According to hybrid DFT (HSE06), the complex formed by Ge at the Ga position and Ti at the Ga position in monoclinic gallium oxide (charge +1, spin 1/2, on the Ga site with 4 O at a mean 1.84 Å and the Ga site with 6 O at a mean 2.00 Å, about C1 symmetry, nucleus: Ga with 4 O at 1.83 to 1.87 Å, 3.45 Å from the atom with the most spin) (remark: rough, as it's sensitive to the k-mesh; the isotropic part lacks core polarization) has a ⁶⁹Ga A-tensor eigenvalue of least magnitude of 14.4 MHz, a ⁶⁹Ga A-tensor eigenvalue of intermediate magnitude of 14.7 MHz and a ⁶⁹Ga principal hyperfine coupling constant (largest in magnitude) of 16.8 MHz.
According to hybrid DFT (HSE06), the complex formed by Be at the Ga position and a Ga-site vacancy in wurtzite gallium nitride (No. 186) (charge -1, spin 3/2, about C1 symmetry, nucleus: Ga with 4 N at 1.93 to 1.96 Å, 1.93 Å from the atom with the most spin) (remark: the isotropic part lacks core polarization) has a ⁶⁹Ga A-tensor eigenvalue of least magnitude of -38.6 MHz, a ⁶⁹Ga A-tensor eigenvalue of intermediate magnitude of -40.1 MHz and a ⁶⁹Ga principal hyperfine coupling constant (largest in magnitude) of -40.8 MHz.